Crystal; Space group; Theory; Result
Sc2AsS; R-3m; MACE-MPA-0 (machine-learned potential); "G_Hill 61.29 GPa; aggregate Young's modulus Y (VRH) 148.1 GPa; elastic tensor component C11 162.3 GPa; elastic tensor component C12 42.63 GPa; elastic tensor component C13 52.24 GPa; elastic tensor component C33 142.4 GPa"
TiMo4Al3; I4/mmm; HSE06; volume per atom 15.2 Å³ per atom